1. 4H-SiC, complex formed by B substituting for C and Ge substituting for Si (B_C–Ge_Si), 4H polytype, charge +1, spin 1, on the hexagonal site of Si and the quasi-cubic site of C, about C1 symmetry, nucleus: C with 4 Si at 1.89 to 1.90 Å, 3.04 Å from the atom with the most spin: HSE06 hybrid DFT (remark: the ground state is unsure) ¹³C isotropic hyperfine parameter a_iso 7.45 MHz, anisotropic ¹³C HFC A_aniso (A∥ = A_iso + 2A_aniso) 5.67 MHz, Voronoi atomic spin population ρ 0.115 electrons, PAW-sphere s spin population of the atom 0.004 electrons, site-projected net spin of p character (PAW sphere) 0.071 electrons
2. cubic diamond (C), substitutional Co (Co_C), charge 0, spin 1/2, about C2v symmetry, nucleus: C with 3 C at 1.48 to 1.52 Å and 1 Co at 1.73 Å, 1.73 Å from the atom with the most spin, mean of 2 alike: PBEsol on HSE06 geometries ¹³C isotropic hyperfine parameter a_iso 12.7 MHz, anisotropic ¹³C HFC A_aniso (A∥ = A_iso + 2A_aniso) 18.3 MHz, Voronoi atomic spin population ρ 0.145 electrons